Computed values

We ran HSE06 hybrid DFT on hexagonal Ta2Nb3C2N3 (space group P-6m2, No. 187) (keeping the Ta2Mo3C2N3 lattice) and found that its DOS near E_F (about ±0.2 eV) is 0.296 states/eV per atom.

We ran PET-OMat-S (machine-learned potential) on AgCuZnPbSe4 (space group I-4) and found that its atomic volume is 26 Å^3/atom.

When tetragonal Lu2SiGeS2 (space group P-4m2, No. 115) is calculated with DFT (PBEsol), the atomic volume is 19 Å^3/atom.

When monoclinic Na4H2O2BrCl (space group Pm, No. 6) is calculated with r2SCAN meta-GGA, the static k value is 6.

We ran r2SCAN meta-GGA on trigonal NaAgCdS2 (space group P3m1, No. 156) (remark: doubtful) and found that its direction-averaged hole mass m_h (harmonic mean) is 0.309 m₀.

We ran HISS on rhombohedral Pb4HgSe2Te3 (space group R3m, No. 160) and found that its calculated direct gap E_g,dir is 1.280 eV.

We ran HSE06 hybrid DFT on orthorhombic InAl3P3Sb (space group Pmm2, No. 25) (-3% (001) biaxial strain) and found that its distance from Sb to its farthest first-shell neighbor is 2.586 Å and its ε_⊥ (normal to the (001) plane) is 2.940 %.

We ran DFT (PBEsol) on rhombohedral Pb2Ge2SeTe3 (space group R-3m, No. 166) (remark: without LO-TO splitting) and found that its highest Γ-point phonon frequency is 155 cm^-1.

We ran HSE06 hybrid DFT on rhombohedral Zr2ZnAl3 (space group R-3m, No. 166) and found that its DOS near E_F (about ±0.2 eV) is 0.364 states/eV per atom.

We ran HSE06 hybrid DFT on B19 VPt (space group Pmma, No. 51) and found that its DOS near E_F (about ±0.2 eV) is 0.744 states/eV per atom and its average v_F is 4.146 10⁵ m/s.

When rhombohedral GaAl4P3As2 (space group R3m, No. 160) is calculated with DFT (PBEsol), the enthalpy of formation is -0.5 eV/atom.

When rhombohedral ordered SrS0.25Se0.75 (space group R-3m, No. 166) is calculated with MN15, the calculated E_g is 4.3 eV.